Computed values

| formula | case | method | remark | result |
|---|---|---|---|---|
| wurtzite Al0.75Sc0.25N with Ca on 4.17% of the cation sites and Hf on 4.17% of the cation sites | stress-free, one quasi-random Al32Sc12Hf2Ca2N48 cell, single domain | r2SCAN meta-GGA | the same calculation in r2SCAN+rVV10 missed its lab check | piezoelectric charge coefficient (d33) 16.7 pm/V; piezoelectric charge coefficient (d31) -6.3 pm/V; piezoelectric charge coefficient (d15) -2.9 pm/V; thin-film piezoelectric coefficient d33,f along c, substrate-clamped 9.71 pm/V |
| polar o-ZrO2 co-doped on the cation sublattice with Ca (3.12%) and Ta (6.25%) | zero external stress, one Zr29Ta2CaO64 SQS supercell, one domain, index 1 for the long axis and 3 for the polar axis, pointing along P relative to fluorite | r2SCAN meta-GGA | not checked against measurements | piezoelectric charge coefficient (d33) -1.8 pm/V; piezoelectric charge coefficient (d31) -4.5 pm/V; piezoelectric charge coefficient (d32) -2.8 pm/V; piezoelectric charge coefficient (d15) -3.7 pm/V; piezoelectric charge coefficient (d24) 9.1 pm/V; thin-film piezoelectric coefficient d33,f along c, substrate-clamped -3.91 pm/V |
| AlN (wurtzite), Zn content 25% and Ti content 25% of cation sites | unstressed single-domain crystal, disorder represented by a single Al24Zn12Ti12N48 quasirandom cell | r2SCAN meta-GGA | the same calculation in r2SCAN+rVV10 missed its lab check | piezoelectric charge coefficient (d33) 8.7 pm/V; piezoelectric charge coefficient (d31) -3.4 pm/V; piezoelectric charge coefficient (d15) -2.2 pm/V; thin-film piezoelectric coefficient d33,f along c, substrate-clamped 5.56 pm/V |
| titanium-doped wurtzite GaN (18.8% of the cation sites) with 6.25% compensating cation vacancies | unstressed single-domain crystal, disorder represented by a single Ga36Ti9N48 quasirandom cell | HSE06 hybrid DFT | the same calculation in r2SCAN+rVV10 missed its lab check | piezoelectric charge coefficient (d33) 4.5 pm/V; piezoelectric charge coefficient (d31) -1.7 pm/V; piezoelectric charge coefficient (d15) -1.8 pm/V; thin-film piezoelectric coefficient d33,f along c, substrate-clamped 3.39 pm/V |
| AlN (wurtzite), Sr content 8.33% and Si content 8.33% of cation sites | unstressed single-domain crystal, disorder represented by a single Al40Sr4Si4N48 quasirandom cell | DFT (PBEsol) | the same calculation in r2SCAN+rVV10 missed its lab check | piezoelectric charge coefficient (d33) 6.1 pm/V; piezoelectric charge coefficient (d31) -2.6 pm/V; piezoelectric charge coefficient (d15) -4.7 pm/V; thin-film piezoelectric coefficient d33,f along c, substrate-clamped 4.31 pm/V |
| AlN (wurtzite), B content 4.17% and La content 4.17% of cation sites | unstressed single-domain crystal, disorder represented by a single Al44B2La2N48 quasirandom cell | DFT (PBEsol) | the same calculation in r2SCAN+rVV10 missed its lab check | piezoelectric charge coefficient (d33) 6.7 pm/V; piezoelectric charge coefficient (d31) -2.8 pm/V; piezoelectric charge coefficient (d15) -4.5 pm/V; thin-film piezoelectric coefficient d33,f along c, substrate-clamped 4.85 pm/V |
| wurtzite AlN with Hf on 2.08% of the cation sites and C on 2.08% of the anion sites | stress-free, one quasi-random Al47HfCN47 cell, single domain | r2SCAN meta-GGA | the same calculation in r2SCAN+rVV10 missed its lab check | piezoelectric charge coefficient (d33) 5.9 pm/V; piezoelectric charge coefficient (d31) -2.3 pm/V; piezoelectric charge coefficient (d15) -2.3 pm/V; thin-film piezoelectric coefficient d33,f along c, substrate-clamped 4.61 pm/V |
| polar Pca2₁ Hf0.5Zr0.5O2 containing Sm on 18.8% of cation sites together with compensating O-site vacancies on 4.69% of O sites | zero external stress, one Hf13Zr13Sm6O61 SQS supercell, one domain, index 1 for the long axis and 3 for the polar axis, pointing along P relative to fluorite | r2SCAN+rVV10 | not checked against measurements; the polar phase is strongly distorted; a more distorted form of the stress-free polar phase is lower | piezoelectric charge coefficient (d33) -2.3 pm/V; piezoelectric charge coefficient (d31) 4.4 pm/V; piezoelectric charge coefficient (d32) -2.0 pm/V; piezoelectric charge coefficient (d15) 1.6 pm/V; piezoelectric charge coefficient (d24) 12.1 pm/V; thin-film piezoelectric coefficient d33,f along c, substrate-clamped -1.70 pm/V |
| polar orthorhombic (Pca21) ZrO2 with Al on 18.8% of the cation sites and compensating vacancies on 4.69% of the O sites | stress-free, one quasi-random Zr26Al6O61 cell, single domain, axis 1 the long one and 3 along the polarization as counted from fluorite | HSE06 hybrid DFT | not checked against measurements; the polar phase is strongly distorted; functionals disagree widely | piezoelectric charge coefficient (d33) -0.8 pm/V; thin-film piezoelectric coefficient d33,f along c, substrate-clamped -1.44 pm/V |
| wurtzite AlN alloyed with Ca at 8.33% of the metal sites and O at 8.33% of the non-metal sites | unstressed single-domain crystal, disorder represented by a single Al44Ca4N44O4 quasirandom cell | HSE06 hybrid DFT | the same calculation in r2SCAN+rVV10 missed its lab check | piezoelectric charge coefficient (d33) 7.4 pm/V; piezoelectric charge coefficient (d31) -2.9 pm/V; piezoelectric charge coefficient (d15) -3.1 pm/V; thin-film piezoelectric coefficient d33,f along c, substrate-clamped 5.28 pm/V |